With SevenNet-0 (machine-learned potential), we obtain for Zn2PbSeTe2 (P3m1, no. 156) a softest optical mode frequency at q = 0 (negative if unstable) of 19.23 1/cm.
With r2SCAN, we obtain for CrRhPd6 (P4/mmm) (remark: not the ground state; doubtful) a softest optical mode frequency at q = 0 (negative if unstable) of 77.83 1/cm.
Calculations on NaUS4 (R-3m) with PBEsol yield a softest optical mode frequency at q = 0 (negative if unstable) of 74.53 1/cm.
With SevenNet-0 (machine-learned potential), we obtain for HfAl2Ga6 (P6/mmm) a softest optical mode frequency at q = 0 (negative if unstable) of -37.69 1/cm.
With PET-OMat-S (machine-learned potential), we obtain for Ni2FeHf3 (P4/mmm, no. 123) a softest optical mode frequency at q = 0 (negative if unstable) of 55.83 1/cm.
Calculations on Zr6InBi (Pm-3) with PBEsol yield a softest optical mode frequency at q = 0 (negative if unstable) of 75.75 1/cm.
With PET-OMat-S (machine-learned potential), we obtain for V5RhSi2 (P-4m2) a softest optical mode frequency at q = 0 (negative if unstable) of 156.6 1/cm.
Calculations on Bi3InS2Te4 (R3m) with PET-OMat-S+D3(BJ) (machine-learned potential) yield a softest optical mode frequency at q = 0 (negative if unstable) of 20.67 1/cm.